First-principles data

bare β-Si₃N₄ (0001) surface, surface N atom (bonded to 2 Si, and to Al of the adsorbate; 0.3 Å below the adsorbate-free surface's top heavy atom) beside intact adsorbed AlMe2(OiPr), surface coverage 0.67 nm⁻²
functional: r2SCAN on r2SCAN+rVV10 geometries
remark: the surface is metastable, as it has a lower form; at best metastable, as a reacted form is lower
net Bader charge of the nitrogen atom in the ground state: -2.30 e
N Bader charge (core-hole state, incl. hole charge): -1.70 e

free-standing (101) slab of tetragonal (P42/nmc) Hf₀.₅Zr₀.₅O₂ with 6 cation layers, indexed on a 3.6 × 3.6 × 5.2 Å cell, Hf and Zr in alternate planes, bare, doped with 1 N for O and 1 F for O per 45 Å² cell, dopants in the second cation layer
functional: r2SCAN+rVV10
remark: not checked against measurements; the doped film is only metastable
⟨N_cat⟩ of F: 3
average bond length d_avg at the F site: 2.240 Å
average Bader charge on the fluorine atoms: -0.80 e
⟨N_cat⟩ of N: 4
average bond length d_avg at the N site: 2.140 Å
average Bader charge on the nitrogen atoms: -1.66 e

adsorbed Al(CH₃) on Rh(100)
functional: rev-vdW-DF2
d(Al_ads–Rh_surf), shortest: 2.56 Å
r(Al–C) within the adsorbate: 1.96 Å
r(C–H) within the adsorbate: 1.10 Å

MoC in #187, Zn-on-Mo substitution, element-rich limits at μi = μi(pure element) or where a vacancy formation energy reaches zero, other compounds neglected
functional: r2SCAN meta-GGA
remark: not checked against measurements
dissolution energy of Zn from bulk Zn (Mo-rich): 4.22 eV
dissolution energy of Zn from bulk Zn (C-rich): 3.79 eV

c-BN, Be-on-B substitution adjacent to a C-on-B substitution, minimum-energy configuration at every charge state
functional: r2SCAN meta-GGA
remark: not checked against measurements
P_min (q = 0), lowest principal value of the elastic dipole tensor Pij (P > 0 for expansion): 1.9 eV
intermediate eigenvalue of the elastic dipole tensor in charge state 0 (positive for lattice expansion): 2.7 eV
largest principal value of the elastic dipole tensor in charge state 0 (positive for lattice expansion): 3.7 eV

α-cristobalite SiO2(101) with 4.9 OCH3 per nm², etch step (*O)3Si(OCH3) + HF(g) + NH3(g) → (*O)2SiF(OCH3) + *OH + NH3(g) (HF breaking the Si-O back bond, with NH3 as the proton's relay), 1.63 nm² cell
functional: HSE06-D3(BJ)//r2SCAN+rVV10 with a ωB97M-V cluster correction
remark: r2SCAN+rVV10 missed its lab check on barriers; a better way to the gas may need less
ΔE_overall (maximum of later-state minus earlier-state energy, incl. desorption): 1.45 eV

zincite (ZnO), Se-on-O substitution, minimum-energy configuration at every charge state
functional: DD-r2SCAN
remark: not checked against measurements
P_min (q = +2, EF at VBM), lowest principal value of the elastic dipole tensor Pij (P > 0 for expansion): 13.5 eV
intermediate principal value of the elastic dipole tensor (positive = expansive) for charge state +2, Fermi level at the VBM: 24.1 eV
elastic dipole tensor, max. principal value (q = +2, EF at VBM, > 0 for expansion): 26.5 eV

pristine monoclinic WO₃(001) slab after adding 3.7 HF per nm² as adsorbate, reaction HF(g) → HF(surface, split or whole), 1.08 nm² slab cell
functional: rev-vdW-DF2//r2SCAN+rVV10
remark: not checked against measurements
mean reaction energy between zero coverage and this coverage: -0.85 eV
average ΔE of reaction over the coverage range from 2.8 per nm² to the present coverage: -0.88 eV

2H-AlN, Ti-on-Al substitution adjacent to H in an interstitial position, net spin moment: 0 μB for charge +2, 1 μB for charge +1, metastable defect configuration for charge +1
functional: HSE06 hybrid DFT
remark: one charge is never the lowest (negative U); the pair isn't bound at some charges; from an extrapolated curve; such barriers missed their lab check, and real ones can be far lower
classical barrier for electron capture at charge state +2 (configuration-coordinate diagram): 0.95 eV

F on O's site in amorphous Ga2O3
functional: HISS
remark: a learned potential made the glass; not checked against measurements
standard deviation over sites of the Fermi level, counted upwards from the conduction band minimum, at which the ion takes two electrons and parts into a neutral O vacancy and a distant ion (charge +1): 0.20 eV

29.8 H/nm² adsorbed on the initially bare 4H-SiC (112̄0) surface, 1.07 nm² slab cell
functional: r2SCAN+rVV10
remark: a rebuilt layer, which a real surface needn't reach
avg. Bader partial charge prior to modification, surface C binding 1 added H: -2.82 e
mean QTAIM (Bader) atomic charge of surface C in the modified surface, 1 added H attached: -2.20 e
average initial length of the C–Si back bonds left unbroken by the modification, for surface C atoms that bond to 1 added H: 1.849 Å
mean d(C–Si) of intact back bonds, post-modification, surface C with 1 added H: 1.868 Å

cubic Y₂O₃, Si-on-Y substitution adjacent to a Si-on-Y substitution, charge +2, C1 symmetry, local vibrational mode: the 4th highest of 8
functional: r2SCAN meta-GGA
KE(Si)/KE(mode) for one of the defect's two Si atoms: 0.40
proportion of the vibrational mode's kinetic energy carried by an O neighbour 1.69 Å away from the Si of the defect (greatest share of 3 such neighbours): 0.20
fraction of the mode's kinetic energy on an O atom 1.69 Å from the defect's Si (2nd largest fraction among 3 such atoms): 0.11
proportion of the vibrational mode's kinetic energy carried by an O neighbour 1.69 Å away from the Si of the defect (3rd greatest share of 3 such neighbours): 0.10
mode kinetic energy fraction on O at 1.68 Å from the defect's Si: 0.05
fractional contribution to the mode's kinetic energy from the defect's other silicon atom: 0.04

wurtzite CdS in P63mc, interstitial Pt
functional: DD-RSH-CAM
remark: a lower state may be missing; spin-orbit coupling matters here, and is left out; less sure for a partly filled d or f shell; a charge may not be stable; this method missed its lab check
(+/2+) charge transition level above the VBM: 1.07 eV
(+/2+) charge transition level below the CBM: 1.74 eV
(0/+) charge transition level above the VBM: 1.19 eV
donor ionization energy (0/+): 1.62 eV

nitrogen on the oxygen site near the interface of a-SiO₂ on a-InGaZnO₄, 0.3 Å into the amorphous SiO2 from interface 1, at a site bonded to 1 In + 1 Si + 1 Zn, Fermi level at the VBM of amorphous InGaZnO4, against N2 molecules and O2 molecules
functional: HISS
remark: one site in one model; includes a wider rearrangement of the stack; not checked against measurements
formation energy, charge state +1: 2.51 eV

amorphous indium gallium zinc oxide with an atomic ratio of In:Ga:Zn = 1:4:1, H atom (of a hydroxyl; nearest O at 0.983 and 1.88 Å; its O has Ga at 1.91 Å (which has 4 O), Ga at 1.93 Å (5 O)) at interstitial H (charge +1; as a hydroxyl; nearest metals Ga at 2.4 Å, Ga at 2.4 Å, Ga at 2.8 Å, Zn at 2.9 Å and Ga at 3.0 Å)
functional: r2SCAN meta-GGA
remark: such values missed their lab check, which had only other elements; a learned potential made the glass
C_Q (e²qQ/h) of ²H: 0.239 MHz
EFG tensor asymmetry: 0.09

Al in #225, bromine atoms randomly occupying aluminum lattice sites, concentration of 2.9 per 100 host sites
functional: r2SCAN on PBEsol geometries
remark: many defects may have changed form on relaxing
density of states at the Fermi level: 0.38 states/(eV atom)

heavily V-doped ZnO (P6₃mc) at a doping level of 5.9×10²⁰ cm⁻³ (1.39% of Zn replaced), periodic dopants in charge state q = 0, undoped lattice parameters from r2SCAN, w/o SOC
functional: TASK on r2SCAN geometries
remark: not checked against measurements
CBM weight on V: 0.4 %
Ec(minority spin) − Ec(majority spin): 0.019 eV

amorphous indium zinc oxide with an atomic In:Zn ratio of 1:5, Zn atom (bonded to 4 O; 2.59 Å from the defect) at interstitial H (charge -1; as a hydroxyl; nearest metals Zn at 2.4 Å, Zn at 2.4 Å, Zn at 2.6 Å, Zn at 2.8 Å and In at 2.9 Å)
functional: HSE06 on r2SCAN geometries
remark: such values missed their lab check; a learned potential made the glass; it may ionize in a larger cell; metals trap two of the electrons, and in HSE06 such forms are almost never as stable as charge +1
⁶⁷Zn C_Q: 25.2 MHz

bare Ni(111), reaction N2H4 → NHNH2* + H* (dissociative adsorption), 0.83 nm² cell
functional: r2SCAN+rVV10
Bader atomic charge Q(N) of the reacting atom in the transition-state structure: -0.70 e
Bader atomic charge Q(H) of the reacting atom in the transition-state structure: 0.11 e

elementary step SiH₃F* → SiH₃* + F* on the Si-terminated ZrSi₂(021) surface, axes c < a < b
functional: optB88-vdW//rev-vdW-DF2
remark: the same calculation in rev-vdW-DF2 missed its lab check; DFT didn't follow the whole path
intrinsic activation energy of the surface step, from the adsorbed reactant: 0.52 eV
apparent activation energy relative to the gas-phase reactant: 0.03 eV

amorphous indium gallium zinc oxide with an atomic ratio of In:Ga:Zn = 3:1:2, O atom (bonded to 2 In and 1 Ga; 2.38 Å from the defect) at interstitial H (charge -1; as H on metal; nearest metals Zn at 1.7 Å, In at 1.8 Å, In at 2.8 Å, In at 2.8 Å and Ga at 3.4 Å)
functional: LAK on r2SCAN geometries
remark: such values missed their lab check; a learned potential made the glass; usually not the lowest form at this charge
nuclear quadrupole coupling constant C_Q of ¹⁷O: 5.05 MHz

amorphous indium gallium zinc oxide with an atomic ratio of In:Ga:Zn = 5:1:6, metal atom (of those within 4 Å) whose 1s level changes most at interstitial H (charge +1)
functional: HSE06 ΔSCF on r2SCAN geometries
remark: not checked against measurements; a learned potential made the glass; some sites include a lasting rearrangement of the glass
1-standard-deviation spread of the In 3d XPS chemical shift over the 13 sites at which that atom is indium: 0.31 eV

*HCOOH → *CHOH + *O on (CH₃)₃CN*-precovered Mo(321), 3.0 (CH₃)₃CN* nm⁻², slab cell with a surface area of 1.67 nm²
functional: r2SCAN+rVV10//rev-vdW-DF2
remark: the same calculation in rev-vdW-DF2 missed its lab check on clean surfaces' barriers; the layer rearranges into a lower form than its reference; the layer has a lower arrangement that the search missed; counts from the reactant's rearranged layer; the search may have missed a lower arrangement of the layer
intrinsic activation energy of the surface step, from the adsorbed reactant: 0.33 eV
activation energy of the reverse reaction from the separately adsorbed products: 1.56 eV

monoclinic HfO₂, C-on-O substitution adjacent to a W-on-Hf substitution, charge +1, spin 1/2, on the O site with 4 Hf at a mean 2.20 Å, about C1 symmetry, nucleus: W with 6 O at 1.89 to 2.25 Å and 1 C at 1.91 Å, part of the defect, 1.91 Å from the atom with the most spin
functional: DD-PBE0 on HSE06 geometries
remark: transition-metal guests' couplings missed their lab check; this charge is never the stable one; the PAW potential made test molecules' isotropic parts too large; the isotropic part lacks core polarization
¹⁸³W isotropic hyperfine coupling constant: -20.7 MHz